First-principles data

When a (110)-oriented Fe3Co3Ni surface in I4mm (5.2 Å film) is calculated with r²SCAN, the mean density of states in a window of roughly ±0.2 eV centred on E_F is 0.804 states/eV per atom, the spin polarization near E_F is -65.01 % and the maximum site-projected spin moment is 3.201 μB.

We ran PET-OMat-S (machine-learned potential) on neutral antisite arsenic on the phosphorus sublattice (AsP) (next to 3 Ga and 1 In) in In5GaP2As4 in P3m1 (48-atom cell, from the pure elements) and found that its formation energy is -0.15 eV.

When a neutral Cu vacancy (site 3 of 3) in Ca2Cu4AlGe3 in P-4m2 (30-atom cell) is calculated with HSE12s, the mean density of states in a window of roughly ±0.4 eV centred on E_F is 0.351 states/eV per atom.

We ran r2SCAN+SOC on zirconium incorporated on the hafnium sublattice (ZrHf) in AlB2-type HfB2 in P6/mmm (1 in 8) and found that its mean density of states in a window of roughly ±0.4 eV centred on E_F is 0.094 states/eV per atom.